LiTl2ScF6 (Fm-3m, No. 225) / r²SCAN / electron DOS effective mass 1.1 m₀ / effective density of states in the conduction band at 300 K 2.8e+19 per cm³ / spacing of the two lowest CBs 0.81 eV / valence-band hole effective mass 1.6 m₀ / valence-band density-of-states effective mass 9.8 m₀ / valence band effective density of states Nv at 300 K 7.8e+20 per cm³
MnGe2F6 (C2/c, No. 15) / r2SCAN+U+rVV10 / electron DOS effective mass 1.9 m₀ / effective density of states in the conduction band at 300 K 6.4e+19 per cm³ / ΔE to next CB (same spin) 0.89 eV / valence-band hole effective mass 2.4 m₀ / valence-band density-of-states effective mass 2.5 m₀ / valence band effective density of states Nv at 300 K 1e+20 per cm³
Cs2PbZn2Se4 (C2/m, No. 12) / r2SCAN+rVV10 / electron DOS effective mass 0.81 m₀ / effective density of states in the conduction band at 300 K 1.8e+19 per cm³ / spacing of the two lowest CBs 0.41 eV / valence-band hole effective mass 1.1 m₀ / valence-band density-of-states effective mass 2.1 m₀ / valence band effective density of states Nv at 300 K 7.8e+19 per cm³
BiMnO4 (I41/a) / r2SCAN+U / electron DOS effective mass 7.6 m₀ / effective density of states in the conduction band at 300 K 5.2e+20 per cm³ / ΔE to next CB (same spin) 0.02 eV / valence-band hole effective mass 2.0 m₀ / valence-band density-of-states effective mass 1.9 m₀ / valence band effective density of states Nv at 300 K 6.4e+19 per cm³
KNaNbCl6 (P-31c) / r2SCAN+rVV10 / electron DOS effective mass 3.3 m₀ / effective density of states in the conduction band at 300 K 1.5e+20 per cm³ / ΔE to next CB (same spin) 0.00 eV / E_CBM(opposite spin) − E_CBM 0.45 eV / valence-band hole effective mass 6.8 m₀ / valence-band density-of-states effective mass 3.4 m₀
Rb5AuPoO2 (P4/mmm) / r2SCAN+rVV10 / electron DOS effective mass 1.5 m₀ / effective density of states in the conduction band at 300 K 4.8e+19 per cm³ / spacing of the two lowest CBs 2.04 eV / valence-band hole effective mass 3.1 m₀ / valence-band density-of-states effective mass 6.5 m₀ / valence band effective density of states Nv at 300 K 4.1e+20 per cm³
TlPb2Cl5 (P2_1/c, No. 14) / r2SCAN+rVV10 / electron DOS effective mass 1.1 m₀ / effective density of states in the conduction band at 300 K 2.9e+19 per cm³ / spacing of the two lowest CBs 0.08 eV / valence-band hole effective mass 1.7 m₀ / valence-band density-of-states effective mass 1.6 m₀ / valence band effective density of states Nv at 300 K 5e+19 per cm³
LaGaSe2 (C2, No. 5) / r2SCAN+rVV10 / electron DOS effective mass 0.34 m₀ / effective density of states in the conduction band at 300 K 5e+18 per cm³ / spacing of the two lowest CBs 1.16 eV / valence-band hole effective mass 0.39 m₀ / valence-band density-of-states effective mass 2.0 m₀ / valence band effective density of states Nv at 300 K 6.9e+19 per cm³
Ca2BiAt (R-3m, No. 166) / r2SCAN+rVV10 / electron DOS effective mass 0.19 m₀ / effective density of states in the conduction band at 300 K 2e+18 per cm³ / spacing of the two lowest CBs 1.35 eV / valence-band hole effective mass 1.0 m₀ / valence-band density-of-states effective mass 1.6 m₀ / valence band effective density of states Nv at 300 K 5e+19 per cm³
Na2Si3O7 (C2/c) / r²SCAN / electron DOS effective mass 0.45 m₀ / effective density of states in the conduction band at 300 K 7.6e+18 per cm³ / spacing of the two lowest CBs 1.28 eV / valence-band hole effective mass 3.0 m₀ / valence-band density-of-states effective mass 3.1 m₀ / valence band effective density of states Nv at 300 K 1.3e+20 per cm³
CaFe2O4-type BaLa2O4 / r²SCAN / electron DOS effective mass 0.92 m₀ / effective density of states in the conduction band at 300 K 2.2e+19 per cm³ / spacing of the two lowest CBs 0.25 eV / valence-band hole effective mass 4.2 m₀ / valence-band density-of-states effective mass 7.4 m₀ / valence band effective density of states Nv at 300 K 5.1e+20 per cm³
RbNa(BF4)2 (R-3m, No. 166) / r²SCAN / electron DOS effective mass 0.59 m₀ / effective density of states in the conduction band at 300 K 1.1e+19 per cm³ / spacing of the two lowest CBs 3.06 eV / valence-band hole effective mass 15 m₀ / valence-band density-of-states effective mass 25 m₀ / valence band effective density of states Nv at 300 K 3.1e+21 per cm³
Pr3ReO8 (P21/c) / r²SCAN / electron DOS effective mass 3.5 m₀ / effective density of states in the conduction band at 300 K 1.6e+20 per cm³ / spacing of the two lowest CBs 0.00 eV / valence-band hole effective mass 8.1 m₀ / valence-band density-of-states effective mass 8.3 m₀ / valence band effective density of states Nv at 300 K 6e+20 per cm³
Ti2PdPtSn2 (Pm, No. 6) / r²SCAN / electron DOS effective mass 1.4 m₀ / effective density of states in the conduction band at 300 K 4e+19 per cm³ / spacing of the two lowest CBs 0.10 eV / valence-band hole effective mass 1.4 m₀ / valence-band density-of-states effective mass 4.0 m₀ / valence band effective density of states Nv at 300 K 2e+20 per cm³
Tl2CaP4O12 (I-4) / r²SCAN / electron DOS effective mass 3.3 m₀ / effective density of states in the conduction band at 300 K 1.5e+20 per cm³ / spacing of the two lowest CBs 0.56 eV / valence-band hole effective mass 2.5 m₀ / valence-band density-of-states effective mass 2.5 m₀ / valence band effective density of states Nv at 300 K 1e+20 per cm³
K4HCl2F (P2/m, No. 10) / r2SCAN+rVV10 / electron DOS effective mass 0.97 m₀ / effective density of states in the conduction band at 300 K 2.4e+19 per cm³ / spacing of the two lowest CBs 0.96 eV / valence-band hole effective mass 7.3 m₀ / valence-band density-of-states effective mass 8.6 m₀ / valence band effective density of states Nv at 300 K 6.4e+20 per cm³